Simulation summary

At the TASK level, a neutral missing Ti atom in Zr$_3$Ti$_3$GeSi$_2$ (space group P31m) (supercell of 27 atoms) shows a density of states within about 0.4 eV of the Fermi level of 0.699 states/eV per atom.
At the DFT-PBEsol level, a neutral missing Hf atom in HfZrMoZn (space group F$\bar{4}$3m) (supercell of 32 atoms) shows a density of states within about 0.4 eV of the Fermi level of 0.847 states/eV per atom.
According to BEEF-vdW, Pb substituting for Al (site 1 of 2) in D022 VAl3 (space group I4/mmm) (1 in 27) has a density of states within about 0.4 eV of the Fermi level of 0.348 states/eV per atom.
At the optB88-vdW level, BaAu$_2$InBi (space group I$\bar{4}$m2) shows a density of states within about 0.4 eV of the Fermi level of 0.476 states/eV per atom.
According to DFT-r2SCAN, Zr substituting for Ca in CaMgY2Au4 (space group R-3m) (1 in 4) has a density of states within about 0.4 eV of the Fermi level of 0.519 states/eV per atom.
According to DFT-r2SCAN, W on the Nb site in ZrTaNb$_2$ (space group P4/mmm) (W doping level: 5%) has a density of states within about 0.4 eV of the Fermi level of 1.392 states/eV per atom.
At the DFT-r2SCAN level, RhNiSi2 (space group P4mm) shows a density of states within about 0.4 eV of the Fermi level of 0.364 states/eV per atom.
At the SCAN+rVV10 level, In$_4$GaAs$_3$N$_2$ (space group C2/m) shows a density of states within about 0.4 eV of the Fermi level of 0.327 states/eV per atom.
At the DFT (LDA) level, a neutral missing In atom (site 1 of 2) in Pd$_{12}$AuIn$_3$ (space group P4/mmm) (supercell of 32 atoms) shows a density of states within about 0.4 eV of the Fermi level of 0.942 states/eV per atom.
At the DFT-PBEsol level, a neutral missing Ag atom in Ag$_2$Cr$_3$TaS$_8$ (space group R$\bar{3}$m) (supercell of 28 atoms) shows a density of states within about 0.4 eV of the Fermi level of 0.347 states/eV per atom, a spin polarisation near the Fermi level of 70.05 %, a net spin moment of the cell of 17.03 μB and a largest spin moment on one atom of 2.689 μB.
At the DFT-r2SCAN level, a neutral missing N atom in Ba$_4$SrB$_3$N$_6$ (space group Im$\bar{3}$m) (supercell of 28 atoms) shows a density of states within about 0.4 eV of the Fermi level of 0.383 states/eV per atom.
According to r2SCAN+D3(BJ), a neutral missing In atom in Mg$_6$ZnIn$_2$ (space group P$\bar{6}$2m) (supercell of 27 atoms) has a density of states within about 0.4 eV of the Fermi level of 0.347 states/eV per atom.
At the vdW-DF3-opt2 level, Sc$_2$Pt$_2$Ga (space group Immm) shows a density of states within about 0.4 eV of the Fermi level of 0.674 states/eV per atom.
At the DFT-PBEsol level, Te on the Bi site (site 3 of 3) in Y$_4$SbBi$_3$ (space group P2/c) (Te doping level: 8.33%) (remark: doubtful) shows a density of states within about 0.4 eV of the Fermi level of 0.199 states/eV per atom.
According to DFT-HSE06, Ca on the Sn site in Cu$_3$Sn (space group P6$_3$/mmc) (1/6 substitution) has a density of states within about 0.4 eV of the Fermi level of 0.235 states/eV per atom.
According to v2-sregTM, Ca$_2$HfPt$_7$P$_3$ (space group I$\bar{4}$m2) has a density of states within about 0.4 eV of the Fermi level of 0.329 states/eV per atom.
At the DFT-HSE06 level, a neutral Co vacancy (14-fold site) in MnCo3Ga2 (space group Cmmm) (24-atom cell) (remark: doubtful: the cells may be in different spin or electronic states, so their differences needn't come from the stated change) shows a density of states within about 0.4 eV of the Fermi level of 0.248 states/eV per atom, a spin polarisation near the Fermi level of 5.53 % and a net spin moment of the cell of 29.71 μB.
At the DFT-r2SCAN level, Mo$_2$PtAl$_9$ (space group R3) shows a density of states within about 0.4 eV of the Fermi level of 0.374 states/eV per atom.
At the DFT-r2SCAN level, La$_{12}$AsPS$_{10}$ (space group C2/m) shows a density of states within about 0.4 eV of the Fermi level of 0.481 states/eV per atom and an energy of mixing from La6PS5 and La6AsS5 in the C2/m structure of 0.186 meV/atom.
At the DFT-r2SCAN level, HfNb$_2$Si$_2$C$_5$ (space group Cm) shows a density of states within about 0.4 eV of the Fermi level of 0.315 states/eV per atom.
According to r2SCAN+SOC, a neutral As vacancy in Hf2AsP (space group R3m) (52-atom cell) has a density of states within about 0.4 eV of the Fermi level of 0.247 states/eV per atom.
According to DFT-r2SCAN, P on the B site in orthorhombic ruthenium diboride (1/16 substitution) has a density of states within about 0.4 eV of the Fermi level of 0.263 states/eV per atom.
According to DFT-HSE06, Pb on the In site (next to 4 In and 3 Ni) in Pd$_3$Ni$_3$In$_{14}$ (space group R3m) (1/28 substitution) (remark: doubtful: the k-mesh, or the interpolation on it, may be too coarse) has a density of states within about 0.4 eV of the Fermi level of 0.187 states/eV per atom.
According to SG4, C14 Laves phase Na2Ba (space group P63/mmc) has a density of states within about 0.4 eV of the Fermi level of 0.853 states/eV per atom.
At the r2SCAN+SOC level, a neutral missing Y atom in YCuIn$_5$ (space group P4/mmm) (supercell of 28 atoms) shows a density of states within about 0.4 eV of the Fermi level of 0.429 states/eV per atom.
According to DFT-r2SCAN, a neutral C-on-Sn antisite defect in SnSi$_5$CGe$_5$ (space group Pmm2) (supercell of 48 atoms) has a density of states within about 0.4 eV of the Fermi level of 0.078 states/eV per atom.
According to DFT-PBEsol, Au on the Cu site (site 2 of 4) in ζ-Cu$_{10}$Sn$_3$ (space group P6$_3$/m) (1/20 substitution) has a density of states within about 0.4 eV of the Fermi level of 0.237 states/eV per atom.
At the BEEF-vdW level, Ti$_3$Cu$_2$O (space group P4$_1$32) shows a density of states within about 0.4 eV of the Fermi level of 0.981 states/eV per atom.
At the DFT-r2SCAN level, In on the Ga site in VCrFeGa (space group F$\bar{4}$3m) (1/8 substitution) (remark: doubtful) shows a density of states within about 0.4 eV of the Fermi level of 0.727 states/eV per atom, a spin polarisation near the Fermi level of 2.05 %, a net spin moment of the cell of 27.3 μB and a largest spin moment on one atom of 2.758 μB.
At the DFT-r2SCAN level, La$_8$CoCu$_2$ (space group C2/m) shows a density of states within about 0.4 eV of the Fermi level of 1.097 states/eV per atom.
At the DFT-PBEsol level, Nb substituting for Ti in Ti2GeN (space group P63/mmc) (1 in 16) shows a density of states within about 0.4 eV of the Fermi level of 0.535 states/eV per atom.
According to DFT-PBEsol, NaIn$_3$ (space group Pm$\bar{3}$m) (remark: doubtful) has a density of states within about 0.4 eV of the Fermi level of 0.396 states/eV per atom.